near-interfacial H_i defect in an a-SiO2/a-InGaZnO4 stack, amorphous SiO2 layer, 0.3 Å away from interface 2, bonded to 1 oxygen when the charge is +1, and to 1 indium and 1 zinc when it is -1
functional: HSE06
remark: one site in one model; one charge is only metastable; its depth differs with its charge; this method missed its lab check
+1/-1 trap level above the valence band edge of amorphous InGaZnO4: 3.40 eV
E_CBM(a-InGaZnO4) − ε(+1/-1): -0.78 eV
+1/-1 trap level above the valence band edge of amorphous SiO2: 4.55 eV
E_CBM(a-SiO2) − ε(+1/-1): 2.93 eV

near-interfacial O_i defect in an a-Al2O3/a-InGaZnO4 stack, amorphous InGaZnO4 layer, 0.5 Å away from interface 1, bonded to 1 oxygen when the charge is +2, and to 2 gallium and 1 zinc when it is -2
functional: HISS
remark: one site in one model; includes a wider rearrangement of the stack; the defect moves or rebonds away from this site; not converged with the cell's size; the same calculation in HSE06 missed its lab check
0/-2 trap level above the valence band edge of amorphous InGaZnO4: 2.09 eV